First-principles data

At the PBEsol level, W3Pd2Si4 [C2/m] shows a DOS within ~0.2 eV of EF of 0.578 states/eV per atom. According to LDA, rock-salt gallium nitride has a static dielectric constant of 50. Experiment gives GaN (P63mc) a static permittivity of 8.9 (300 K). At the WC level, rhombohedral Ni₃MgO₄ [R3̄m, no. 166] (+2.4% biaxial strain in the (11-20) plane) shows a maximum atom-resolved spin moment of 1.301 Bohr magnetons. According to PBE0, rhombohedral AlGaIn₃N₅ [R3m, no. 160] has a computed min. direct gap of 1.909 eV. At the PBEsol level, tetragonal Ti₂Zr₃N₅ [I4/mmm, no. 139] shows an enthalpy of formation of -1.9 eV per atom. According to WC, rhombohedral Sn₂CdMgO₆ [R3, no. 146] has a hole effective mass (harmonic mean over directions) of 2.208 m_0. According to LDA, TaNb3Co8 [P3m1] (no spin) (remark: doubtful: it includes the strain energy of another functional's geometry) has a relative energy (reference: run with ferromagnetic initial moments) of -0.79 meV per Co atom. At the r²SCAN level, monoclinic barium dititanate [C2/m, no. 12] (+1.5% biaxial strain in the (001) plane) shows a hole effective mass (harmonic mean over directions) of 3.052 m_0.